| Formula | Case | Method | Remark | log10 of the ZPE-corrected forward rate constant in s⁻¹ at 125 °C | log10 of the ZPE-corrected forward rate constant in s⁻¹ at 400 °C | Base-10 logarithm of the reverse rate constant (s⁻¹) including zero-point energy at 125 °C | Base-10 logarithm of the reverse rate constant (s⁻¹) including zero-point energy at 400 °C |
|---|---|---|---|---|---|---|---|
| O dangling bond (backed by one Si) near the interface of SiO2 on the polar faces of 4H-SiC | 3.3 Å into the amorphous SiO2 from interface 1, the Si face, (0001), of 4H-SiC against SiO2, total charge 0, reaction: O-H + H′2 → O-H′ + HH′ | HISS + transition-state theory with a kT/h prefactor | one path at one site in one model; the same calculation in HSE06 missed its lab check | -29.1 | -11.7 | -30.0 | -12.3 |
| a regular Si-Si bond near the interface of nitrided SiO2 on Si(001) | 1.2 Å into the Si from interface 1, total charge 0, reaction: Si-Si + NH3 → Si-NH2 + H-Si | HISS + transition-state theory with a kT/h prefactor | one path at one site in one model; not checked against measurements | -14.3 | -2.9 | -6.7 | 1.5 |